Calculated properties

With GFN1-xTB (tight binding), we obtain for AlGa2As3 in Imm2 (-1.6% uniaxial strain along [010]) a lowest optical phonon at the zone centre (negative if imaginary) of 59.72 cm⁻¹.
With DFT-r2SCAN, we obtain for Al2SrSi2 in P-3m1 a lowest optical phonon at the zone centre (negative if imaginary) of 113.0 cm⁻¹.
With SevenNet-l3i5 (machine-learned potential), we obtain for Zn2VSc in P4/mmm a lowest optical phonon at the zone centre (negative if imaginary) of 159.9 cm⁻¹.
Calculations on γ-cuprous bromide in F-43m (+2% biaxial strain in the (001) plane) with GFN1-xTB (tight binding) yield a lowest optical phonon at the zone centre (negative if imaginary) of 160.8 cm⁻¹.
As measured, BP (zinc-blende, F-43m) has an electronic permittivity of 8.2. With DFT-PBE, we obtain for wurtzite boron phosphide in P63mc a lowest optical phonon at the zone centre (negative if imaginary) of 215.6 cm⁻¹ and a mean electronic relative permittivity of 9.097.
With DFT-PBE, we obtain for indium(III) fluoride in Pm-3m (on the lattice of ScF3) (remark: doubtful) a lowest optical phonon at the zone centre (negative if imaginary) of 37.43 cm⁻¹.
Calculations on InCdYO4 in R3m with SevenNet-0 (machine-learned potential) yield a lowest optical phonon at the zone centre (negative if imaginary) of 53.24 cm⁻¹.
Calculations on LuAgF4 in R-3m with SevenNet-0 (machine-learned potential) yield a lowest optical phonon at the zone centre (negative if imaginary) of 53.94 cm⁻¹.
Calculations on HgCdSSe in R3m (-3% biaxial strain in the (0001) plane, other dimensions held) with DFT-PBEsol yield a lowest optical phonon at the zone centre (negative if imaginary) of 19.33 cm⁻¹.
With PET-OMAD-S+D3(BJ) (machine-learned potential), we obtain for AlSc3N4 in P4/mmm (+1.2% uniaxial strain along [110]) a lowest optical phonon at the zone centre (negative if imaginary) of 77.46 cm⁻¹.
With DFT-PBEsol, we obtain for ZnHgS2 in P63mc (+2.4% uniaxial strain along [11-20]) a lowest optical phonon at the zone centre (negative if imaginary) of 24.68 cm⁻¹.
Calculations on zirconium oxide in P42/nmc with DFT-PBE yield a lowest optical phonon at the zone centre (negative if imaginary) of 75.47 cm⁻¹.